LAK on r2SCAN geometries run on a-InZnO (In:Zn = 1:2), Zn atom (bonded to 4 O; 3.98 Å from the defect) at interstitial H (charge -1; as H on metal; nearest metals Zn at 1.6 Å, Zn at 1.7 Å, In at 2.8 Å, Zn at 2.8 Å and Zn at 3.3 Å) (remark: such values missed their lab check; a learned potential made the glass; usually not the lowest form at this charge) finished: ⁶⁷Zn quadrupole coupling C_Q (eQV_zz/h) = -10.3 MHz
HSE06 on r2SCAN geometries run on In-Ga-Zn oxide (amorphous, 2:1:2 metal atomic ratio), Zn atom (bonded to 4 O; 1.98 Å from the defect) at an O vacancy (charge +2; the missing O was bonded to 1 In, 1 Ga and 1 Zn; nearest metals Ga at 1.9 Å, Zn at 2.0 Å, In at 2.6 Å, Ga at 3.3 Å and Ga at 3.3 Å) (remark: such values missed their lab check; a learned potential made the glass; includes a lasting rearrangement of the glass) finished: ⁶⁷Zn quadrupole coupling C_Q (eQV_zz/h) = -14.1 MHz
LAK on r2SCAN geometries run on In-Ga-Zn oxide (amorphous, 3:1:2 metal atomic ratio), Zn atom (neighbours O at 1.91, 1.95 and 2.07 Å; H at 1.65 Å; nearest metal Zn at 2.72 Å; 1.65 Å from the defect) at an O vacancy with one H 2.8 Å away (charge -1; as H on metal; the missing O was bonded to 2 In, 1 Ga and 1 Zn; the metals nearest to the vacant site are In at 1.5 Å, In at 2.1 Å, Zn at 2.2 Å, Ga at 2.2 Å and Ga at 3.4 Å) (remark: such values missed their lab check; a learned potential made the glass; metals trap two of the electrons, and in HSE06 such forms are almost never as stable as charge +1) finished: ⁶⁷Zn quadrupole coupling C_Q (eQV_zz/h) = 27.8 MHz, electric-field-gradient (EFG) asymmetry η = 0.26
HSE06 on r2SCAN geometries run on In-Ga-Zn oxide (amorphous, 2:1:3 metal atomic ratio), Zn atom (bonded to 4 O at 1.94 to 2.02 Å), quenched structure 4, no defects (remark: such values missed their lab check; a learned potential made the glass) finished: ⁶⁷Zn quadrupole coupling C_Q (eQV_zz/h) = -7.8 MHz
LAK on r2SCAN geometries run on In-Ga-Zn oxide (amorphous, 3:1:1 metal atomic ratio), Zn atom (bonded to 4 O; 2.96 Å from the defect) at interstitial H (charge -1; as H on metal; nearest metals Ga at 1.8 Å, In at 1.9 Å, Zn at 3.0 Å, In at 3.4 Å and In at 3.4 Å) (remark: such values missed their lab check; a learned potential made the glass; usually not the lowest form at this charge) finished: ⁶⁷Zn quadrupole coupling C_Q (eQV_zz/h) = 18.9 MHz
r2SCAN run on a-InZnO (In:Zn = 1:1), Zn atom (bonded to 4 O; 3.74 Å from the defect) at an O vacancy with one H 2.3 Å away (charge -1; as H on metal; the missing O was bonded to 1 In and 3 Zn; the metals nearest to the vacant site are In at 1.9 Å, Zn at 2.0 Å, Zn at 2.2 Å, Zn at 2.2 Å and In at 3.0 Å) (remark: such values missed their lab check; a learned potential made the glass; it may ionize in a larger cell; metals trap two of the electrons, and in HSE06 such forms are almost never as stable as charge +1) finished: ⁶⁷Zn quadrupole coupling C_Q (eQV_zz/h) = -22.2 MHz, electric-field-gradient (EFG) asymmetry η = 0.64
LAK on r2SCAN geometries run on In-Ga-Zn oxide (amorphous, 5:1:6 metal atomic ratio), Zn atom (bonded to 4 O; 3.74 Å from the defect) at two interstitial H from a split H2 (charge 0; as one H on metal and a hydroxyl; the metals nearest to either H are Zn at 1.7 Å, Zn at 1.8 Å, In at 2.7 Å, Zn at 2.7 Å and Zn at 2.7 Å) (remark: such values missed their lab check; a learned potential made the glass) finished: ⁶⁷Zn quadrupole coupling C_Q (eQV_zz/h) = 18.9 MHz
r2SCAN run on a-GaZnO (Ga:Zn = 1:5), Zn atom (bonded to 4 O; 3.56 Å from the defect) at an O vacancy (charge +2; the missing O was bonded to 4 Zn; nearest metals Zn at 2.0 Å, Zn at 2.2 Å, Zn at 2.6 Å, Zn at 2.9 Å and Zn at 3.3 Å) (remark: such values missed their lab check; a learned potential made the glass) finished: ⁶⁷Zn quadrupole coupling C_Q (eQV_zz/h) = 22.4 MHz, electric-field-gradient (EFG) asymmetry η = 0.87
LAK on r2SCAN geometries run on a-GaZnO (Ga:Zn = 2:1), Zn atom (neighbours O at 1.83, 1.93 and 1.95 Å; nearest metal Zn at 2.93 Å; 2.17 Å from the defect) at an O vacancy (charge +2; the missing O was bonded to 2 Ga and 1 Zn; nearest metals Zn at 2.2 Å, Ga at 2.9 Å, Ga at 3.4 Å, Ga at 3.4 Å and Zn at 3.4 Å) (remark: such values missed their lab check; a learned potential made the glass; includes a lasting rearrangement of the glass) finished: ⁶⁷Zn quadrupole coupling C_Q (eQV_zz/h) = 54.0 MHz, electric-field-gradient (EFG) asymmetry η = 0.30
LAK on r2SCAN geometries run on InGaZnO4 (amorphous, low density, 4.75 g/cm³), Zn atom (bonded to 4 O; 3.95 Å from the defect) at an O vacancy with one H 4.3 Å away (charge +1; as H on metal; the missing O was bonded to 2 In and 1 Ga; the metals nearest to the vacant site are Ga at 1.9 Å, In at 2.4 Å, In at 2.9 Å, Zn at 3.3 Å and Zn at 4.0 Å) (remark: such values missed their lab check; a learned potential made the glass) finished: ⁶⁷Zn quadrupole coupling C_Q (eQV_zz/h) = 18.5 MHz
r2SCAN run on amorphous In-Zn oxide (In:Zn = 1:5), Zn atom (bonded to 4 O; 3.21 Å from the defect) at an O vacancy holding one H (charge -1; as H on metal; the missing O was bonded to 4 Zn; nearest metals Zn at 1.7 Å, Zn at 1.8 Å, Zn at 1.9 Å, Zn at 2.1 Å and Zn at 3.2 Å) (remark: such values missed their lab check; a learned potential made the glass; it may ionize in a larger cell; metals trap two of the electrons, and in HSE06 such forms are almost never as stable as charge +1) finished: ⁶⁷Zn quadrupole coupling C_Q (eQV_zz/h) = 30.0 MHz, electric-field-gradient (EFG) asymmetry η = 0.55
LAK on r2SCAN geometries run on a-GaZnO (Ga:Zn = 1:2), Zn atom (bonded to 4 O; 3.55 Å from the defect) at an O vacancy holding one H (charge +1; as H on metal; the missing O was bonded to 1 Ga and 2 Zn; nearest metals Ga at 1.7 Å, Zn at 2.0 Å, Zn at 2.1 Å, Ga at 3.0 Å and Zn at 3.4 Å) (remark: such values missed their lab check; a learned potential made the glass) finished: ⁶⁷Zn quadrupole coupling C_Q (eQV_zz/h) = 19.6 MHz
LAK on r2SCAN geometries run on amorphous In-Ga-Zn oxide (In:Ga:Zn = 1:1:2), Zn atom (bonded to 4 O; 3.25 Å from the defect) at interstitial H (charge -1; as a hydroxyl; nearest metals Ga at 2.3 Å, Ga at 2.4 Å, In at 2.8 Å, In at 2.8 Å and Zn at 2.9 Å) (remark: such values missed their lab check; a learned potential made the glass; it may ionize in a larger cell; metals trap two of the electrons, and in HSE06 such forms are almost never as stable as charge +1; includes a lasting rearrangement of the glass) finished: ⁶⁷Zn quadrupole coupling C_Q (eQV_zz/h) = 12.0 MHz
HSE06 on r2SCAN geometries run on a-InZnO (In:Zn = 2:1), Zn atom (bonded to 4 O; 3.61 Å from the defect) at interstitial H (charge -1; as H on metal; nearest metals Zn at 1.8 Å, In at 1.9 Å, Zn at 2.3 Å, Zn at 2.9 Å and In at 3.5 Å) (remark: such values missed their lab check; a learned potential made the glass; usually not the lowest form at this charge; the sign means little, as η is near 1) finished: ⁶⁷Zn quadrupole coupling C_Q (eQV_zz/h) = -21.2 MHz
HSE06 on r2SCAN geometries run on amorphous Ga-Zn oxide (Ga:Zn = 1:1), Zn atom (bonded to 4 O at 1.89 to 2.07 Å), defect-free, quenched sample 7 (remark: such values missed their lab check; a learned potential made the glass) finished: ⁶⁷Zn quadrupole coupling C_Q (eQV_zz/h) = 24.2 MHz
LAK on r2SCAN geometries run on In-Ga-Zn oxide (amorphous, 1:2:1 metal atomic ratio), Zn atom (bonded to 5 O; 3.62 Å from the defect) at an O vacancy with one H 3.5 Å away (charge -1; as H on metal; the missing O was bonded to 1 In and 2 Ga; the metals nearest to the vacant site are In at 1.5 Å, Ga at 1.7 Å, In at 2.6 Å, Ga at 2.9 Å and Ga at 3.2 Å) (remark: such values missed their lab check; a learned potential made the glass; metals trap two of the electrons, and in HSE06 such forms are almost never as stable as charge +1) finished: ⁶⁷Zn quadrupole coupling C_Q (eQV_zz/h) = 11.8 MHz